Simulation summary

- diamond cubic Si (Fd-3m), C on Si's site next to interstitial Fe, net spin 3 μB at charge +1 and 2 μB at charge 0, in a metastable form at charge +1: DD-r2SCAN (remark: the pair isn't bound at some charges; such barriers missed their lab check, and real ones can be far lower) Marcus barrier for conduction-band electron capture by the +1 charge state 0.67 eV, Marcus hole-capture barrier, q = 0 0.40 eV
- monoclinic ZrO2, point defect O_i, total magnetic moment 0 μB for q = 0 and 1 μB for q = -1: DD-r2SCAN (remark: a lower electronic state was found; one charge is never the lowest (negative U); one vibration describes it poorly; the host also self-traps holes; from an extrapolated curve; such barriers missed their lab check, and real ones can be far lower) Marcus hole-capture barrier, q = -1 0.01 eV
- rutile TiO2 (P42/mnm), point defect Ga_Ti, total magnetic moment 1 μB for q = 0 and 0 μB for q = -1: DD-r2SCAN (remark: depends on the cell's size; from an extrapolated curve; such barriers missed their lab check, and real ones can be far lower) Marcus barrier for conduction-band electron capture by the 0 charge state 0.63 eV
- wurtzite GaN (P63mc), V_Ga-Be_Ga complex, total spin moment of 3 μB in the -1 charge state and 2 μB in the -2 charge state, with a metastable structure in the -2 charge state: DD-r2SCAN (remark: the spin is unsure; the carrier changes its orbital on the way; such barriers missed their lab check, and real ones can be far lower) Marcus barrier for conduction-band electron capture by the -1 charge state 0.52 eV, Marcus hole-capture barrier, q = -2 0.94 eV
- alpha-quartz SiO2 (P3221), F on O's site next to Mg on Si's site, net spin 0 μB at charge +1 and 1 μB at charge 0: DD-r2SCAN (remark: it has rearranged away from the named sites; a lower electronic state was found; one vibration describes it poorly; such barriers missed their lab check, and real ones can be far lower) Marcus barrier for conduction-band electron capture by the +1 charge state 0.46 eV, classical barrier for hole capture at charge state 0 (configuration-coordinate diagram) 1.03 eV, Marcus hole-capture barrier, q = 0 0.33 eV
- monoclinic HfO2 (P21/c), Nb on Hf's site next to interstitial H, net spin 0 μB at charge 0 and 1 μB at charge -1: DFT-r2SCAN (remark: such barriers missed their lab check, and real ones can be far lower) Marcus barrier for conduction-band electron capture by the 0 charge state 0.01 eV
- 4H-SiC, F_i-Si_C complex, quasi-cubic (k) C site, total magnetic moment 1 μB for q = +2 and 0 μB for q = +1, metastable configuration for q = +1: HISS (remark: one charge is never the lowest (negative U); such barriers missed their lab check, and real ones can be far lower) Marcus barrier for conduction-band electron capture by the +2 charge state 1.83 eV, classical barrier for hole capture at charge state +1 (configuration-coordinate diagram) 0.02 eV, Marcus hole-capture barrier, q = +1 0.03 eV
- beta-Ga2O3, V_O-C_O complex, O sites: CN = 4 to Ga, d_avg = 2.01 Å, and CN = 3 to Ga, d_avg = 1.87 Å, M = 1 μB (q = -1), 0 μB (q = -2), metastable at q = -1: DD-r2SCAN (remark: one charge is never the lowest (negative U); the host also self-traps holes; such barriers missed their lab check, and real ones can be far lower) Marcus hole-capture barrier, q = -2 1.41 eV
- cubic GaP, point defect Ir_Ga, total magnetic moment 1 μB for q = +1 and 0 μB for q = 0: HISS (remark: the spin is unsure; a lower electronic state was found; such barriers missed their lab check, and real ones can be far lower) Marcus hole-capture barrier, q = 0 0.21 eV
- w-AlN, V_Al-Ca_Al complex, total magnetic moment 0 μB for q = 0 and 1 μB for q = -1: DFT-HSE06 (remark: a lower electronic state was found; such barriers missed their lab check, and real ones can be far lower) Marcus barrier for conduction-band electron capture by the 0 charge state 1.28 eV, classical barrier for hole capture at charge state -1 (configuration-coordinate diagram) 0.40 eV, Marcus hole-capture barrier, q = -1 0.20 eV
- cubic Y2O3 (Ia-3), Sn on Y's site, on the Y site with 6 O neighbours at a mean 2.28 Å, net spin 0 μB at charge +1 and 1 μB at charge 0: DFT-HSE06 (remark: one charge is never the lowest (negative U); the host also self-traps holes; from an extrapolated curve; such barriers missed their lab check, and real ones can be far lower) Marcus hole-capture barrier, q = 0 1.85 eV